Computed values

Crystal, Symmetry, System, Theory, Remark, Calculated minimum direct band gap [eV], measured
monoclinic Ag2AuRbSe2, C2/m, -, GW (G₀W₀@r2SCAN), -, 2.950, -
Al2SiO5, Pnnm, -, DD-PBE0, -, 8.697, "band gap 9.2 eV (andalusite, 300 K, normal-incidence specular reflectance)"
rhombohedral Al2MgO6Si, R3, -, r²SCAN, -, 7.001, -
ScBi3Sb2Te9, P3m1, -, r²SCAN, -, 0.508, -
monoclinic MoS5SeSn2, Cm, -, HSE, -, 0.371, -
Sr2SnH8, C2/m, -, HSE, -, 3.571, -
rhombohedral B4Ca2GaO14Sc3, R3, using the Ca2Al3GaB4O14 cell parameters, HSE, -, 6.642, -
K2CeAg2S4, C2/m, -, mBEEF, -, 0.487, -
monoclinic Al4AsPSb2, Cm, -, GW (G₀W₀@r2SCAN), -, 1.797, -
orthorhombic BaCuLaS2Se, Cmcm, -, vdW-DF2, -, 1.590, -
triclinic Br6PdS2, P-1, at a pressure of 2 GPa, HSE, -, 1.998, -
monoclinic Br2Cl2Ge, C2/c, at a pressure of 3 GPa, r2SCAN+D3(BJ), -, 3.567, -
monoclinic HfSeTe, P21/m, -, HSE06+D3(BJ), -, 0.628, -
orthorhombic Mg4Mo3N8W, Imm2, under biaxial strain of -3% in the (001) plane, evGW0@r2SCAN, -, 2.000, -
orthorhombic cyanogen (C2N2), Pbca, -, HSE06+D3, -, 6.264, -
monoclinic carbon tetrabromide (CBr4), C2/c, -, B3LYP, -, 4.390, -
C7H7FO4, P-1, -, HSE06+D3, -, 3.939, -
GeAsSe, Pnna, "+2.25% biaxial strain in the (001) plane, other dimensions held", HSE06+D3(BJ), -, 2.278, -
trigonal Pt2S3Se3Sn, P3m1, "-2.4% equibiaxial strain in (0001), other strain components zero", GW (G₀W₀@PBEsol), -, 1.593, -
orthorhombic Al4As4GaN, Imm2, -, HSE, -, 0.663, -
monoclinic BaSb3, P21/c, under biaxial strain of -3.6% in the (001) plane, GGA-PBEsol, doubtful: the gap is so narrow that the bands may be crossed or inverted, 0.376, -
Ag2SiO3, P212121, -, r2SCANh, -, 1.767, -
hexagonal Mo3Se8W, P-6m2, under biaxial strain of -2% in the (0001) plane, GFN1-xTB (tight binding), doubtful: it relaxed to a cell whose proportions differ from the given one's by over 8%, 1.345, -
tetragonal AsF5Fr2O, I4mm, -, HISS, -, 6.201, -